Simulation summary

Task: estimate the LAK result for ZrHfCo$_4$Ge$_4$ in #65.
Answer: density of states within about 0.4 eV of the Fermi energy 0.525 states/eV per atom

Q: What does HSE12s give for ScAlRu2 in Fm-3m?
A: The density of states within about 0.4 eV of the Fermi energy is 0.652 states/eV per atom.

Q: What does DFT-HSE06 give for AgPd$_2$Ba$_2$ in #12?
A: The density of states within about 0.4 eV of the Fermi energy is 0.374 states/eV per atom and the highest Γ-point phonon frequency of the simulation cell is 126.2 cm^-1.

Task: estimate the DFT-HSE06 result for ZrTa$_2$N$_3$ in #190.
Answer: density of states within about 0.4 eV of the Fermi energy 0.181 states/eV per atom